Calculated properties

| formula | symmetry | functional | result |
|---|---|---|---|
| Li2TlInS4 | I-4 | HSE | calculated bandgap 2.58 eV |
| CeNaPo2 | R-3m, rhombohedral | r2SCAN+rVV10 shifted to the HSE06 gap | ordinary index no at 589 nm (E ⊥ c) 2.94; nc(589 nm) 2.73 |
| InRuO4 | P21/c | r²SCAN | elastic stiffness constant C44 129 GPa; elastic stiffness constant C55 90.0 GPa; elastic stiffness constant C66 144 GPa; elastic stiffness constant C15 47.0 GPa; elastic stiffness constant C25 -13.3 GPa; elastic stiffness constant C35 35.4 GPa |
| La4Au | I4/mmm | r²SCAN | atomic volume 33.9 Å³/atom |